Calculated properties

CrTiCN in R3m by DFT (PBEsol) → density of states within about 0.2 eV of the Fermi energy 0.694 states/eV per atom, mean Fermi velocity ⟨vF⟩ 2.597 10⁵ m/s, spin polarization near the Fermi level 44.18 %, largest local spin magnetic moment μ_spin 1.675 Bohr magnetons
InGaNAs in R3m, +2.4% equibiaxial strain in (0001) by DFT (PBEsol) → density of states within about 0.2 eV of the Fermi energy 0.258 states/eV per atom
PrOCl (praseodymium oxychloride) in P4/nmm, -3% equibiaxial strain in (001) by DFT (PBE) → density of states within about 0.2 eV of the Fermi energy 3.627 states/eV per atom, spin polarization near the Fermi level 100 %, largest local spin magnetic moment μ_spin 1.942 Bohr magnetons
Ru5Ir in P-6m2, uniaxially strained by +0.8% along [1-100] by DFT (PBEsol) (remark: doubtful: the k-mesh, or the interpolation on it, may be too coarse) → density of states within about 0.2 eV of the Fermi energy 0.806 states/eV per atom